{"compound": "α-cristobalite SiO2(101) with 4.9 single silanols per nm²", "system": "C atom (in a molecule with no bond to the surface; bonded to 3 H and N; one of 2 alike) of intact adsorbed SiMe3(NMe2), coverage 0.61 per nm²", "method": "r2SCAN on r2SCAN+rVV10 geometries", "Q_Bader of C (ground state) [e]": 0.36, "Q_Bader of C (final state, incl. core-hole charge) [e]": -0.78, "adsorbate Bader electron gain in the core-hole state (overstates charge transfer)": 0.06, "initial-state C 1s CLS range over like atoms (max − min) [eV]": 0.06}